Simulation summary

Within r2SCAN meta-GGA, Ni65Ti35 glass (at.%) (remark: a learned potential made the glass; some cells are partly ordered; this method failed its lab check) is found to have a thermal conductivity (electron + phonon) at 600 K of 8.79 W/mK.
Sn12Sb52Te36 glass (at.%) was studied in r2SCAN+rVV10 (remark: a learned potential made the glass), where its cv (harmonic, 100 K) equals 0.172 J/g·K, its cv (harmonic, 150 K) equals 0.187 J/g·K, its cv (harmonic, 200 K) equals 0.193 J/g·K, its cv (harmonic, 250 K) equals 0.196 J/g·K, its cv (harmonic, 300 K) equals 0.198 J/g·K and its cv (harmonic, 400 K) equals 0.200 J/g·K.
Al0.8Ca0.2O1.3N0.07 glass was studied in r2SCAN+rVV10 (remark: a learned potential made the glass), where its Cahill minimum lattice thermal conductivity at 300 K equals 1.3 W/mK, its κ_min (Cahill-Pohl, high-T limit) equals 1.6 W/mK, its longitudinal elastic wave speed equals 7.14 km/s and its shear wave velocity equals 3.94 km/s.
In2O3-SnO2-Ga2O3 glass (molar ratio 39.6:50.7:9.7) was studied in r2SCAN+rVV10 (remark: a learned potential made the glass), where its clamped-ion relative permittivity equals 4.29 and its total static dielectric constant equals 15.8.